Calculated properties

* B-tantalum pentoxide, O-site Si (SiO), occupying 4e with 2 Ta neighbours at an average 1.91 Å: r2SCAN with HSE06 band edges (remark: an unsure finite-size correction; such peaks were too low in GaN) peak emission energy Eem for hole capture at charge +4 (if radiative) 1.84 eV
* wurtzite AlN (P63mc), Ta on Al's site: r2SCAN with HSE06 band edges (remark: such peaks were too low in GaN) peak emission energy Eem for hole capture at charge +1 (if radiative) 2.62 eV
* 4H-silicon carbide, Mn interstitial (Mn_{i}): r2SCAN with HSE06 band edges (remark: a lower state may be missing; such peaks were too low in GaN) photoluminescence peak energy for radiative recombination of a conduction-band electron with the defect in charge state +2 1.86 eV
* Pb2ZrTiO6 (PZT 50/50) (R3m, no. 160), Pb-site Mo (MoPb), at the 3a Wyckoff position with 9 O nearest neighbours, average distance 2.77 Å: r2SCAN with HSE06 band edges (remark: a lower state may be missing; such peaks were too low in GaN) photoluminescence peak energy for radiative recombination of a conduction-band electron with the defect in charge state +4 1.12 eV
* HfO2 (Pca21), In on Hf's site: r2SCAN with HSE06 band edges + a polaron self-interaction correction (remark: a charge may not be stable; such peaks were too low in GaN; this method missed its lab check on levels) photoluminescence peak energy for radiative recombination of a conduction-band electron with the defect in charge state 0 4.16 eV
* α-Al2O3 (R-3c), C on O's site: r2SCAN with HSE06 band edges (remark: such peaks were too low in GaN) photoluminescence peak energy for radiative recombination of a conduction-band electron with the defect in charge state 0 2.84 eV
* Si2ON2 (Cmc21), interstitial Pd: r2SCAN with HSE06 band edges (remark: a lower state may be missing; such peaks were too low in GaN) photoluminescence peak energy for radiative recombination of a conduction-band electron with the defect in charge state +1 2.89 eV
* cubic SrTiO3 (Pm-3m), interstitial Co: r2SCAN with HSE06 band edges (remark: a lower state may be missing; such peaks were too low in GaN) photoluminescence peak energy for radiative recombination of a conduction-band electron with the defect in charge state +3 1.07 eV
* monoclinic zirconia (P21/c, no. 14), Zr-site Pd (PdZr): r2SCAN with HSE06 band edges (remark: a charge may not be stable; such peaks were too low in GaN) photoluminescence peak energy for radiative recombination of a conduction-band electron with the defect in charge state -1 0.85 eV
* zinc-blende AlP (F-43m), Na on Al's site: r2SCAN with HSE06 band edges + a polaron self-interaction correction (remark: such peaks were too low in GaN) photoluminescence peak energy for radiative recombination of a conduction-band electron with the defect in charge state -1 0.47 eV
* cubic diamond (carbon), substitutional Te (TeC): r2SCAN with HSE06 band edges (remark: an unsure finite-size correction; such peaks were too low in GaN) peak emission energy Eem for hole capture at charge +1 (if radiative) 2.56 eV
* HfZrO4 (HZO) (P-1, no. 2), Zr-site Zn (ZnZr), atomically ordered alloy: r2SCAN with HSE06 band edges + a polaron self-interaction correction (remark: a charge may not be stable; such peaks were too low in GaN) photoluminescence peak energy for radiative recombination of a conduction-band electron with the defect in charge state -1 2.88 eV
* 2H-MoS2 (P63/mmc), Ti on Mo's site: r2SCAN+rVV10 with HSE06 band edges (remark: such peaks were too low in GaN; this method missed its lab check on levels) peak emission energy Eem for hole capture at charge -2 (if radiative) 0.87 eV
* 2H-tungsten diselenide (P63/mmc, no. 194), W-site Fe (FeW): r2SCAN+rVV10 with HSE06 band edges (remark: such peaks were too low in GaN; this method missed its lab check on levels) peak emission energy Eem for hole capture at charge -1 (if radiative) 0.76 eV
* ZnInGaO4 (indium gallium zinc oxide) (R3m, no. 160), In-site Be (BeIn): r2SCAN with HSE06 band edges + a polaron self-interaction correction (remark: a charge may not be stable; such peaks were too low in GaN; this method missed its lab check on levels) photoluminescence peak energy for radiative recombination of a conduction-band electron with the defect in charge state 0 1.16 eV
* cristobalite-like germanium diselenide (I-42d, no. 122), Ge-site Ti (TiGe): r2SCAN+rVV10 with HSE06 band edges (remark: a charge may not be stable; such peaks were too low in GaN; this method missed its lab check on levels) peak emission energy Eem for hole capture at charge -1 (if radiative) 1.53 eV